First-principles data

[DFT-PBEsol] NiMn2Y2Si3 [P4/nmm]: formation energy per atom = -0.71 eV per atom